Simulation summary

| Compound | Space group | Method | Colour parameter L* | Colour parameter a* | CIELAB b* (+ yellow, − blue) | Metric chroma C*_ab |
|---|---|---|---|---|---|---|
| HgBiSb | C2/m | r2SCAN+rVV10 | 96 | -1 | 3 | 4 |
| HfAl4C4 | P-3m1 | r2SCAN | 62 | 4 | 17 | 17 |
| CoRuGa2 | P4/mmm | r2SCAN | 77 | 1 | 5 | 6 |
| TiMnCoRh | F-43m | r2SCAN | 82 | -1 | -1 | 1 |
| TiVSb | I4/mmm | r2SCAN | 75 | -1 | 8 | 8 |
| ordered Mg2IrSn0.5Ge0.5 | P-6m2 | r2SCAN | 75 | 1 | 5 | 6 |
| ZrPd2Al5 | I4/mmm | r2SCAN | 79 | 0.00 | 3 | 3 |
| LaPd2PtGe | I4mm | r2SCAN | 76 | 1 | 2 | 2 |
| LaNiZn2 | R3m | r2SCAN | 79 | 6 | 0.00 | 6 |
| Y4BeI5 | C2/m | r2SCAN+rVV10 | 54 | 2 | 0.00 | 2 |
| Ni3Bi2 | Ibam | r2SCAN | 75 | 2 | 4 | 5 |
| Y3Mg3RhPt2 | P-62m | r2SCAN | 77 | 4 | 4 | 6 |
| zirconium (Zr) | P6_3/mmc | r2SCAN | 80 | 0.00 | 0.00 | 0.00 |
| Sc6MgNi5 | Cmmm | r2SCAN | 66 | 3 | -7 | 7 |
| Th3CmO8 | R-3m | r2SCAN | 44 | 0.00 | 0.00 | 1 |
| RhPdAuSn | F-43m | r2SCAN | 76 | 2 | 8 | 8 |
| CoRh2Zn | Fm-3m | r2SCAN | 84 | 1 | 2 | 3 |
| ordered Y3PtTe1.5Se0.5 | C2/m | r2SCAN+rVV10 | 60 | -2 | -7 | 7 |
| La4Sn2N | I4/mmm | r2SCAN | 69 | 1 | 0.00 | 1 |
| ScMg2Zn3 | P4/mmm | r2SCAN | 83 | 0.00 | 1 | 1 |
| SrPd2Bi2 | P4/nmm | r2SCAN+rVV10 | 72 | 17 | 12 | 21 |
| Pd2AsO6 | P42/mnm | r2SCAN | 59 | -5 | -5 | 7 |
| Sr2Zn2Ga | C2/c | r2SCAN | 82 | 1 | 7 | 7 |
| CaPt2Sb2 | P2_1/m | r2SCAN | 74 | 5 | 7 | 8 |